First-principles data

Al3ZnIr4 (#229), spin-orbit: if heavy; the Boltzmann equation for a metal (r2SCAN, scaled by Ziman's formula, with PBEsol's spin-orbit correction); Ziman resistivity ρ_e-ph at T = 77 K (r²SCAN plus SOC correction, if any): 0.40 uOhm cm